Computed values

With r2SCAN, we obtain for NiOZr<sub>3</sub> in Cmcm, no. 63 (biaxial ε<sub>∥</sub> = -3%, (001) plane) a cell length a of 3.235 Å, a unit-cell parameter b of 10.62 Å, a lattice constant c of 8.995 Å, a volumetric mass density of 7.489 g/cc, a mean NN distance of 2.330 Å and a d<sub>min</sub>(Zr–first shell) of 2.233 Å.
Calculations on uranic oxide in P2<sub>1</sub>2<sub>1</sub>2<sub>1</sub>, no. 19 ([100]–[010] shear strain: +3.6%) with r2SCAN yield a theoretical VBM–CBM gap of 2.28 eV. When unstrained UO3 (phase not stated) is measured, the band gap is 2.3 eV.
With PBEsol+D3(BJ), we obtain for Ba2BiBr in R-3m (remark: doubtful: it relaxed to a cell whose proportions differ from the given one's by over 8%) a bulk elastic modulus of 25 GPa.
Calculations on InNi4Ga3 in R-3m with MS1 yield a DOS within ~0.2 eV of E<sub>F</sub> of 0.439 states/eV per atom.
With PBEsol, we obtain for C<sub>2</sub>CrMo in P-6m2, no. 187 an elastic Debye temperature θ<sub>D</sub> of 887.9 K.
With r2SCAN, we obtain for Hf<sub>3</sub>MnPd<sub>12</sub> in P4/mmm, no. 123 ([001]–[110] shear strain: +3%) (remark: doubtful: the result may have an error that comes from the set-up or the analysis) a maximum atom-resolved spin moment of 4.356 μB.
Calculations on ordered Rb₁.₅KLi₀.₅Sb in R3̄m with HSE06 yield a theoretical min. direct gap of 1.329 eV, a hole eff. mass (directional harmonic avg.) of 1.209 m_e, a G<sub>VRH</sub> of 5.92 GPa, an E<sub>VRH</sub> of 15.40 GPa, an elastic constant C<sub>11</sub> of 27.60 GPa and an elastic constant C<sub>12</sub> of 9.80 GPa.
Calculations on HfTi4N5 in Immm (+1% uniaxial strain along [010]) with LDA yield a DOS within ~0.2 eV of E<sub>F</sub> of 0.412 states/eV per atom.
Calculations on AsLi<sub>5</sub>O<sub>5</sub> in C2/m, no. 12 with r2SCANh yield a theoretical VBM–CBM gap of 4.49 eV.
Calculations on uranium difluoride dioxide in R-3m, no. 166 with TASK yield a hole eff. mass (directional harmonic avg.) of 4.119 m_e.
Calculations on YWAs3 in P21/m with PBEsol yield an atomic volume of 29.4 Å3/atom.
With r2SCAN, we obtain for Mg5Zn3S8 in Pm an E<sub>f</sub> of -1.39 eV atom⁻¹.
Calculations on Ni3AuC in Pm-3m with r2SCAN yield an elastic constant C<sub>44</sub> of 57.54 GPa, a maximum atom-resolved spin moment of 0.289 μB, a Poisson's ratio (Hill) of 0.354, a longitudinal sound velocity v<sub>l</sub> (polycrystalline) of 5.255 km/s, an isotropic aggregate V<sub>S</sub> of 2.495 km/s and an elastic Debye temperature θ<sub>D</sub> of 374.7 K.
Calculations on WTiO4 in I41md with PBEsol+DMFT yield a largest paramagnetic-state d-shell local moment at long times of 0.086 μB, a highest instantaneous on-site magnetic moment of the d electrons of 1.223 μB and an effective mass enhancement of 1.055.
With LDA, we obtain for In<sub>3</sub>O<sub>6</sub>V in R3, no. 146 (NM calculation) (remark: doubtful: it includes the strain energy of another functional's geometry) a relative energy vs. FM start of 322.6 meV per V atom.
Calculations on Sc2TaC2 in C2/c (-2% biaxial strain in the (001) plane) with PBEsol yield a DOS within ~0.2 eV of E<sub>F</sub> of 0.399 states/eV per atom, an energy relative to the unstrained structure of 12.26 meV per atom and a mean in-plane stress (negative in compression) of -7.191 GPa.
Calculations on AuBiO2 in P63/mmc with r2SCAN yield a cell length a of 3.736 Å, a lattice constant c of 12.22 Å, a volumetric mass density of 9.845 g/cc and a mean NN distance of 2.110 Å.
With r2SCAN, we obtain for Rh4CuAl5 in P4/mmm a power reflection coefficient at 589 nm of 53.92 %, a real part of the complex refractive index at 589 nm of 2.381, an extinction coefficient at 589 nm of 3.040, a real part of the complex refractive index at 193 nm of 2.332 and an extinction coefficient at 193 nm of 1.780.
With r2SCAN-L, we obtain for Nb<sub>2</sub>Ti<sub>3</sub>V<sub>2</sub> in C2/m, no. 12 a theoretical VBM–CBM gap of 0.00 eV.
With PBEsol, we obtain for CoFePdPt in Pmmm, no. 47 an E<sub>f</sub> of -0.09 eV atom⁻¹.
Calculations on Cu3Au-type Cu<sub>3</sub>Pt (biaxial ε<sub>∥</sub> = -1%, (110) plane) with r2SCAN yield an atomic volume of 12.4 Å3/atom.
Calculations on Ba<sub>3</sub>NiO<sub>4</sub> in R-3c, no. 167 (uniaxially strained by +2% along [0001]) with PET-OMat-S (machine-learned potential) yield an atomic volume of 19.4 Å3/atom.
Calculations on Hg<sub>2</sub>PbS<sub>3</sub> in P3m1, no. 156 with AM05 yield a theoretical min. direct gap of 0.746 eV.
With PET-OMat-S (machine-learned potential), we obtain for Fe<sub>5</sub>GaPb<sub>2</sub> in I4/mmm, no. 139 an atomic volume of 15.6 Å3/atom.